Au6CuSn12 (space group R-3) by TM (remark: doubtful) -> density of states within about 0.4 eV of the Fermi energy 0.402 states/eV per atom
NaCl-type SY, Cl-on-S substitution, 1 out of 16 by LDA -> ΔE_sub 1.48 eV